Calculated properties

crystal; symmetry; case; method; average isomer shift relative to Ir metal [mm/s]
Ir5Sc; Cmmm, orthorhombic; 193Ir Mössbauer spectroscopy; r²SCAN; 0.39
Ir2CuBa4O9; P1, triclinic; 193Ir Mössbauer spectroscopy; r²SCAN; -0.72
Ir8LaCa3; P3m1, trigonal; 193Ir Mössbauer spectroscopy; r²SCAN; 1.21
LaIr6Si4; P-6m2; 193Ir Mössbauer spectrum; r²SCAN; -0.56
Ir4Ca2Ge3Sb; P-4m2, tetragonal; 193Ir Mössbauer spectroscopy; r²SCAN; 0.03
Ga6Ir7Sc4; Im-3m, cubic; 193Ir Mössbauer spectroscopy; r²SCAN; 0.17
Ir3Y5; P4/ncc, tetragonal; 193Ir Mössbauer spectroscopy; r²SCAN; 2.43
Zn2Ir3; R-3m, rhombohedral; 193Ir Mössbauer spectroscopy; r²SCAN; -0.19